Formula	Case	Method	Remark	Result
borophosphosilicate glass (Si28B6P4O75, B:P:Si = 3:2:14)	reaction P-O + NH3 → P-NH2 + H-O of one molecule with one P-O bond, reactant state with the molecule adjacent to one representative 1.57 Å bond, target P linked to 4 O, leaving-group O linked to 1 P and 1 Si at 138° to that bond	r²SCAN+rVV10	the glass is a bond-switching model; other bonds change too	Bader charge on the attacked P atom 3.78 e; Bader charge q(O) of the leaving atom -1.60 e; q_Bader(N of the molecule) -1.41 e; Bader charge q(H) of the transferred atom 0.51 e
P-doped amorphous SiO2 (PSG) with eight Si atoms for every P atom (simulation cell Si32P4O74)	reaction P=O + H2O → P(OH)-OH of one molecule with one P=O bond, at one 1.46 Å bond picked as typical, with the attacked P bonded to 4 O, and the double bond's O to 1 P, at the transition state	r²SCAN+rVV10	the glass is a bond-switching model	Bader charge on the attacked P atom 3.73 e; AIM charge on the O of the double bond -1.42 e; q_Bader(O of the molecule) -1.27 e; Bader charge q(H) of the transferred atom 0.64 e